First-principles data

[r2SCAN+rVV10] Ba5IrBi2 in Pnma: density of states at the Fermi level with spin-orbit coupling = 0.20 per eV per atom
[r²SCAN] Sn2In2Sr3 in C2/m, no. 12: density of states at the Fermi level with spin-orbit coupling = 0.35 per eV per atom
[r²SCAN] CaAuGa6 in P4/mmm: density of states at the Fermi level with spin-orbit coupling = 0.26 per eV per atom
[r²SCAN] Al7AuSr2 in P4mm, no. 99: density of states at the Fermi level with spin-orbit coupling = 0.25 per eV per atom
[r²SCAN] MgRhCuSn in F-43m: density of states at the Fermi level with spin-orbit coupling = 0.39 per eV per atom
[r²SCAN] ZrPd2Pt5 in Fmmm: density of states at the Fermi level with spin-orbit coupling = 0.81 per eV per atom
[r²SCAN] Ba2AuZnSn2 in P-6m2: density of states at the Fermi level with spin-orbit coupling = 0.55 per eV per atom
[r²SCAN] Ca3Pt2Sn7 in Cmmm: density of states at the Fermi level with spin-orbit coupling = 0.42 per eV per atom
[r2SCAN+rVV10] FrPdPo in C2/m: density of states at the Fermi level with spin-orbit coupling = 0.42 per eV per atom
[r2SCAN+rVV10] ZrPa3K4Te8 in R-3m, no. 166: density of states at the Fermi level with spin-orbit coupling = 0.57 per eV per atom
[r²SCAN] IrCuGa4 in I41/amd: density of states at the Fermi level with spin-orbit coupling = 0.37 per eV per atom
[r²SCAN] BiPd4Mn in C2/m, no. 12: density of states at the Fermi level with spin-orbit coupling = 0.47 per eV per atom